First-principles data

crystal & space group & system & theory & remark & result \\
\hline
Ca3LaFe4C4 (calcium lanthanum iron carbide) & I4mm & -1.5% biaxial strain parallel to (100) & HISS & - & DOS within ~0.4 eV of EF 0.314 states/eV per atom; strain energy 4.841 meV atom⁻¹; mean in-plane stress (negative in compression) -3.313 GPa \\
AlGeP & P3m1 & - & PET-OMat-S (machine-learned potential) & - & ΔHf -0.36 eV per atom \\
BaPbMo2O6 (barium lead molybdenum oxide) & Fm-3m & - & DFT-PBEsol & - & polycrystalline transverse sound velocity 3.084 km/s; θD from the mean sound velocity 441.0 K \\
SnSi7 (tin silicide) & Cm & +0.8% biaxial strain parallel to (001) & B3PW91 & - & calculated band gap 1.29 eV \\
Hf-Ti-Mn compound HfTiMn4 & F-43m & - & DFT-PBEsol & without LO-TO splitting & highest phonon wavenumber at q = 0 (without LO–TO splitting) 367 1/cm \\
CdMgS2 (cadmium magnesium sulfide) & Pmn2_1 & -1.2% strain applied along the [001] axis & DFT-PBEsol & without LO-TO splitting & highest phonon wavenumber at q = 0 (without LO–TO splitting) 348 1/cm \\
NbPt2 & I4/mmm & - & HISS+SOC & - & lowest optical phonon frequency at Γ (imaginary shown as negative) 119.4 1/cm \\
CsRb2Na3As2 (cesium rubidium sodium arsenide) & R-3m & - & SevenNet-l3i5 (machine-learned potential) & - & mean atomic volume 39.6 A^3/atom \\